Formula, Space group, System, Functional, Remark, Result
pseudomorphic Zr film on Ta(100), -, 3 ML, r2SCAN+rVV10, -, "electronic work function (EWF) 4.01 eV; min. distance, first deposited layer to substrate tantalum atoms 3.00 Å; absolute Hirshfeld spin moment per atom of the top layer 0.57 μB; d-band center of the top layer relative to the Fermi level 1.41 eV"
initially unpassivated aluminum (110) surface with nitrogen adsorbed to an areal density of 17.8 atoms/nm², -, surface unit cell of 0.90 nm², RPBE//r2SCAN+rVV10, "a rebuilt layer, which a real surface needn't reach; r2SCAN+rVV10 missed its lab check on level shifts", electronic work function 3.17 eV; change in work function from the unmodified surface -0.86 eV
"CO/t-MoSi2(112), Si-terminated surface", -, 1.24 nm² surface supercell, rev-vdW-DF2, the surface itself rearranges; lies above a mixture of thinner and denser layers in rev-vdW-DF2, "electron work function at a surface coverage of 3.2 nm⁻² 4.84 eV; q_Bader per adsorbate (average, 3.2 nm⁻²) -0.89 e; electron work function at a surface coverage of 4.8 nm⁻² 5.23 eV; q_Bader per adsorbate (average, 4.8 nm⁻²) -0.75 e"
epitaxial Fe film lattice-matched in plane to bare Ti-terminated TiN(111), -, 3 ML, r2SCAN+rVV10, the slab's magnetism may be an artefact, "electronic work function (EWF) 4.06 eV; min. distance, first deposited layer to substrate titanium atoms 2.72 Å; atoms-in-molecules (AIM) charge per atom of the first layer -0.44 e; absolute Hirshfeld spin moment per atom of the top layer 3.21 μB; d-band center of the top layer relative to the Fermi level -1.28 eV"
an adlayer of CH3CH(CH2)CH3 on Al/Ni-terminated NiAl(110), -, 0.94 nm² cell, rev-vdW-DF2, -, "electron work function at a surface coverage of 1.1 nm⁻² 4.49 eV; q_Bader per adsorbate (average, 1.1 nm⁻²) -0.65 e; electron work function at a surface coverage of 2.1 nm⁻² 4.45 eV; q_Bader per adsorbate (average, 2.1 nm⁻²) -0.66 e; electron work function at a surface coverage of 3.2 nm⁻² 4.07 eV; q_Bader per adsorbate (average, 3.2 nm⁻²) -0.66 e"
tungsten, "Im-3m, cubic", "free-standing [111] nanowire (d = 0.86 nm), 10 atoms per unit cell", PBEsol on rescaled r2SCAN geometries, this method missed its lab check on elements' work functions, workfunction ϕ 4.34 eV
O/Mo3Si(110) adlayer system with atomic O on the Si termination, -, 1.35 nm² surface supercell, rev-vdW-DF2, -, "electron work function at a surface coverage of 0.7 nm⁻² 4.80 eV; q_Bader per adsorbate (average, 0.7 nm⁻²) -1.35 e"
pristine Cu(111), -, "full inhibitor layer of octylphosphonic acid (bound by OctPO3H2 → PC8H18O3* + ½ H2), 1.48 nm² supercell, coverage of 5.4 molecules/nm²", r2SCAN+rVV10, -, "vacuum level relative to the Fermi level, E_vac − E_F 3.73 eV"
"one chromium atom on an unsupported, defect-free monolayer of 1H-NbS2", -, "initial adsorption site, periodic layer of 48 atoms per supercell", rev-vdW-DF2, -, work function of the face carrying the atom 5.73 eV
NO/Rh(211), -, 1.07 nm² surface supercell, rev-vdW-DF2, -, "electron work function at a surface coverage of 7.5 nm⁻² 5.98 eV; q_Bader per adsorbate (average, 7.5 nm⁻²) -0.36 e; electron work function at a surface coverage of 9.4 nm⁻² 6.01 eV; q_Bader per adsorbate (average, 9.4 nm⁻²) -0.36 e; electron work function at a surface coverage of 11.2 nm⁻² 6.03 eV; q_Bader per adsorbate (average, 11.2 nm⁻²) -0.35 e"
molybdenum, "Im-3m, cubic", "isolated 1.34 nm thick (110) slab, 6-layer slab", r²SCAN, this method missed its lab check on elements' work functions, workfunction ϕ 4.58 eV
titanium nitride, "Fm-3m, cubic", "isolated 1.8 nm thick (110) slab, 12-layer slab", PBEsol on rescaled r2SCAN geometries, this method missed its lab check on elements' work functions, workfunction ϕ 3.12 eV